Computed values

Task: estimate the PBEsol result for the (102) surface of YCu2Si2 [I4/mmm].
Answer: E_surf 1.70 J/m2

Task: estimate the r2SCAN result for the (101) surface plane of tetragonal Co₄Pt intermetallic [#87].
Answer: E_surf 2.25 J/m2

Q: What does r2SCAN give for the (211) surface of GeTa8TeO25 [I-4] (remark: may be polar)?
A: The E_surf is 1.21 J/m2.

Task: estimate the r²SCAN+rVV10 result for the (100) surface plane of orthorhombic ordered SbTe₀.₅S₂.₅ [#63].
Answer: E_surf 0.12 J/m2

Q: What does r2SCAN give for the (111) surface plane of cubic calcium iron hydride (CaFeH₃) [#221]?
A: The E_surf is 1.11 J/m2.

Task: estimate the r2SCAN result for the (100) surface plane of cubic ruthenium rhodium silicide (Ru₃RhSi₄) [#229].
Answer: E_surf 1.20 J/m2

Task: estimate the r2SCAN result for the (011) surface plane of orthorhombic lithium titanium nitride (LiTi₂N₃) [#71].
Answer: E_surf 1.22 J/m2

Q: What does r²SCAN+rVV10 give for the (123̄2) surface plane of rhombohedral praseodymium nitride (PrN) [#160]?
A: The E_surf is 1.43 J/m2.

Q: What does r2SCAN give for the (110) surface of NiV2O6 [P21/c]?
A: The E_surf is 0.66 J/m2.

Q: What does r2SCAN give for the (001) surface plane of orthorhombic MnRuSn intermetallic [#63]?
A: The E_surf is 1.35 J/m2.

Q: What does r2SCAN give for the (311) surface of Y6Al2N [Fm-3m]?
A: The E_surf is 1.25 J/m2.

Task: estimate the r2SCAN result for the (111) surface plane of orthorhombic scandium molybdenum boride (Sc₂MoB₅) [#63].
Answer: E_surf 2.68 J/m2

Q: What does r2SCAN give for the (100) surface plane of monoclinic titanium tin oxide (TiSn₅O₁₂) [#7]?
A: The E_surf is 1.39 J/m2.

Task: estimate the r2SCAN result for the (11-20) surface of SrSbO3 [R-3].
Answer: E_surf 0.22 J/m2

Task: estimate the r²SCAN+rVV10 result for the (001) surface plane of monoclinic RhSi₄O₈N₂Br [#11].
Answer: E_surf 0.09 J/m2

Task: estimate the r2SCAN result for the (100) surface plane of cubic barium indium tantalum oxide (Ba₂InTaO₆) [#225].
Answer: E_surf 1.20 J/m2